DFT results

## tetragonal LiAgCl2 in I-42d
SevenNet-l3i5+D3(BJ) (machine-learned potential) results
energy of formation: -1.20 eV per atom

## Hf3TiCN3 in P4/mmm
MACE-MPA-0 (machine-learned potential) results
energy of formation: -1.61 eV per atom

## cubic NbMn in Pm-3m
RPA@PBEsol results
remark: doubtful: it includes the strain energy of another functional's geometry
energy of formation: -0.16 eV per atom

## monoclinic Ba2N2Cl in C2/c
PET-OMAD-S (machine-learned potential) results
energy of formation: -1.31 eV per atom

## Ba2TiSnSe6 in Fm-3m
HSE06 hybrid DFT results
energy of formation: -1.22 eV per atom

## rhombohedral RbN3 in R-3m
PBEsol+D3(BJ) results
energy of formation: -0.29 eV per atom
lab value: RbN3 (I4/mcm): formation enthalpy = -0.42 kJ/mol (298 K)

## orthorhombic LaPd2SbAs in Cmcm
HSE06 hybrid DFT results
energy of formation: -1.09 eV per atom

## tetragonal YAsV2O8 in I-4m2
DFT (PBEsol) results
energy of formation: -2.38 eV per atom

## monoclinic Pb4Cd2S3Se3 in C2/m
HSE06 hybrid DFT results
energy of formation: -0.58 eV per atom

## triclinic ZnCdAl2I8 in P1
HSE06+D3(BJ) results
energy of formation: -0.94 eV per atom

## KHBr2 in I4/mcm
r²SCAN+D3(BJ) results
energy of formation: -1.30 eV per atom

## tetragonal Mg3Sc2Fe in P4/mmm
DFT (PBEsol) results
energy of formation: -0.11 eV per atom